First-principles data

Calculations on the (La_{Hf}–Nb_{Hf}) defect complex in monoclinic HfO₂ (global-minimum configuration found for each charge state) with DFT-r2SCAN (remark: its two charges lie on unlike sites or axes; not checked against measurements) yield a (−1/0) level relative to the valence band maximum of 3.37 eV, a pressure coefficient of ε(0/-1) − E_V of 13 meV/GPa and a pressure derivative of the (0/-1) level depth below the conduction-band minimum of -8 meV/GPa.